With the study of adsorption in HSE06 (starting from r2SCAN's structures), we obtain for the Nb5S4(110) surface (I4/m, tetragonal) a HSE06-calculated hydrogen adsorption energy ΔE_H of -0.04 eV.
With a learned potential, on slabs that it relaxed and DFT didn't, we obtain for CuZn2GaTe4 (I-4) an area-weighted surface energy of the Wulff shape (MLIP-relaxed slabs, no DFT relaxation) of 0.50 J/m^2, a relative area of the predominant {hkl} family on the equilibrium crystal shape (ECS), from MLIP-optimized slabs without DFT reoptimization of 78 %, a flatness of the equilibrium crystal shape from slabs relaxed with a machine-learning potential rather than DFT of 1.16, an equilibrium crystal shape (ECS) elongation from MLFF-relaxed slabs without DFT relaxation of 1 and a Wulff particle sphericity Ψ (surface slabs relaxed by a machine-learning force field, not DFT) of 0.91.
Calculations on WMn8Ni9Al18 (C2/m, monoclinic) with r2SCAN yield a modulus of elasticity in shear of 79 GPa and an elastic modulus (E) of 197 GPa.
Calculations on the ThWGe2(103) surface (Pnma, orthorhombic) with r2SCAN+rVV10 yield a surface energy per unit area of 1.44 J/m^2.
Calculations on Ca2Pt3Si (R-3m) with r2SCAN yield a bulk modulus of 136 GPa.
Calculations on MgZr3Co8 (R3m, rhombohedral) with r2SCAN yield a bulk modulus of 151 GPa.
With HSE06, we obtain for ZrSnO4 (P2/c, monoclinic) a calculated direct band gap of 5.45 eV and a calculated electronic band gap Eg with SOC included of 5.29 eV.
Calculations on the (20-21) face of dimolybdenum nitride (Mo2N) (P63/mmc, hexagonal) with r2SCAN yield a surface energy per unit area of 2.93 J/m^2.
With the study of a defect (r2SCAN+rVV10, against HSE06's band edges), we obtain for a Be_i center in MgHg2Cd2Se5 (I-4m2, tetragonal) a defect formation energy at mid-gap under the most favorable growth conditions of 0.98 eV and a ΔEf of the interstitial (EF at mid-gap, μ of the pure element) of -0.40 eV.
With r2SCAN+rVV10, we obtain for the MgGa2SiN4(110) surface (Pmn21, orthorhombic) (remark: about 0.7 eV more on a face of like energy) a semilocal EA of 1.94 eV and a semilocal IP of 5.55 eV.
Calculations on CaLaCrTiO6 (Pc, monoclinic) with r2SCAN+U, quasi-harmonic to first order yield an average linear thermal expansion coefficient at 300 K (r2SCAN+U) of 7.9 ppm/°C, a r²SCAN+U average coefficient of linear thermal expansion between 300 and 1000 K of 9.4 ppm/°C, an average Grüneisen parameter at 300 K (r2SCAN+U) of 1.58 and a product of volumetric thermal expansion coefficient and isothermal bulk modulus at 300 K (r2SCAN+U) of 4.43 MPa/K.
Calculations on aluminum antimonide (AlSb) (F-43m, cubic) with the study of doping limits (r2SCAN+rVV10, against HSE06's band edges) yield an E_CBM − E_pin for n-type doping of 0.00 eV, a p-type doping limit above the VBM of -0.56 eV and a lower of the n-type and p-type doping limits of -0.56 eV.